First-principles data

HSE06 hybrid DFT run on GaN, Ga-site Mn, charge 0, spin 2, about C3v symmetry, nucleus: Ga with 4 N at 1.94 to 1.97 Å, 3.17 Å from the atom with the most spin, mean of 3 alike (remark: the isotropic part lacks core polarization) finished: isotropic ⁶⁹Ga hyperfine coupling a = 18.1 MHz, axial ⁶⁹Ga hyperfine coupling b (A∥ = a + 2b) = 1.15 MHz